## CuAu-I Ga₀.₅Al₀.₅As
DFT-PBE results
average volume per atom: 23.8 Å^3/atom